Simulation summary

formula & case & functional & remark & E$_B$(In 3d5/2) (adsorbate-free surface E$_{vac}$ = 0, calibrated to one experimental line) [eV] \\
\hline
clean (110)-oriented InP surface & surface In atom (bonded to 2 P, and to N of the adsorbate; 0.7 Å below the adsorbate-free surface's top heavy atom) beside reacted NF3 (split into N (on In and P), 2 × F (on P) and F (on In)), coverage 0.68 per nm² & HSE06 ΔSCF on r²SCAN+rVV10 geometries & its lab check passed, but had no case like this; its calibration, in a metal, may not carry over; other products may be lower & 450.00 \\